DFT results

DFT-r2SCAN run on BiZnO3 in R3, rhombohedral finished: average volume per atom = 12.7 Å³ per atom
revTPSS run on Zr3NbC4 in R-3m, rhombohedral finished: average volume per atom = 12.4 Å³ per atom
DFT-r2SCAN run on Li2SnSe3 in Cc, monoclinic finished: electronic contribution to the dielectric constant from r2SCAN = 5.20
DFT-r2SCAN run on TiMnBe4 in F-43m finished: B_0 = 127 GPa
DFT-r2SCAN run on W24Mo7Sn in Fm-3m, cubic, (3 1 1) surface finished: E_surf = 3.58 J m⁻²
the study of adsorption in HSE06+D4 (starting from r2SCAN+rVV10's structures) run on Cu2SnSeS2 in Cmc21, orthorhombic, (1 0 0) surface (remark: at this coverage) finished: E_ads(H) from HSE06+D4 = 0.62 eV
DFT-r2SCAN run on Sc3Ge2 in P4/mbm, tetragonal, (1 1 1) surface finished: E_surf = 1.39 J m⁻²
DFT-r2SCAN run on La4NiSi5O18 in Pm finished: average volume per atom = 14.4 Å³ per atom
DFT-r2SCAN run on Pt12Si5 in I4/m, tetragonal finished: density ρ = 16.42 g cm⁻³, formation energy with respect to competing phases = 122 meV per atom, E_coh = 5.96 eV/atom, N(E_F) = 0.35 per eV per atom [experimental value: density = 16.11 g/cm³ (β, Ni12P5 type)]
DFT-r2SCAN run on AgAl3As2Te2 in P-4m2, tetragonal, (0 0 1) surface finished: E_surf = 0.35 J m⁻²
DFT-r2SCAN run on ZrPd2Zn in Pmmn, neutral Zn vacancy, Zn-rich finished: energy of formation = 1.48 eV
DFT-r2SCAN run on CrNi2B4 in Immm finished: theoretical E_gap = 0.00 eV